HSE06-D3(BJ)//r²SCAN+rVV10 gives the etch step SF6(g) → F (on 2 Zr) + SF5 (on 1 O and 1 Zr) (SF6 breaking its S-F bond) on bare monoclinic ZrO2(001) (1.07 nm² cell) (remark: not checked against measurements; a lower path may exist; the surface is metastable, as it has a lower form) an intrinsic barrier from the adsorbed state of 1.56 eV, a transition-state energy vs. reactants at infinite separation of 1.21 eV, a reverse activation barrier, Ea,rev of 4.36 eV and an overall energy barrier (largest energy rise from any state to any later state) of 1.56 eV. r2SCAN meta-GGA gives a Ga atom (bonded to 5 O; to 4 O without the defect; 2.48 Å from the defect) at interstitial H (charge -1; as a hydroxyl; nearest metals Zn at 2.4 Å, Ga at 2.5 Å, Ga at 2.5 Å, Ga at 2.6 Å and Zn at 3.3 Å) in amorphous mixed oxide of indium, gallium and zinc in the atomic proportions 2:1:3 (remark: not checked against measurements; a learned potential made the glass; metals trap two of the electrons, and in HSE06 such forms are almost never as stable as charge +1; includes a lasting rearrangement of the glass; without the cell's charged background, about 0.2 eV higher per unit of positive charge; with the core hole its sign may differ) a Ga 1s XPS binding energy shift (initial-state approximation) referenced to the mean of all Ga sites in the defect-free film of -0.10 eV and an initial-state ΔBE(Ga 1s) vs. the same atom without the defect of -0.30 eV.